Computed values

crystal	space group	method	E$_{form}$ [eV/atom]
V$_{4}$CN	P$\bar{3}$m1, #164	BEEF-vdW	-0.67
Rb$_{2}$LaBiTeS$_{3}$	Pm, #6	DFT-HSE06	-1.36
CaLaCd2Si2	Imm2	DFT-HSE06	-0.42
BeAl2Te3Se	P1	DFT-HSE06	-0.64
Sr3Ag2Cu2P4	P-3m1	AM05	-0.59
ordered In$_{0.5}$Ga$_{0.5}$As$_{0.5}$Sb$_{0.5}$	P2$_{1}$/m, #11	DFT-PBEsol	0.02
intermetallic Mg$_{4}$AlSn	P4/mmm, #123	DFT-r2SCAN	-0.05
K2MnCl4Br2	I4/mmm	BLYP	-1.65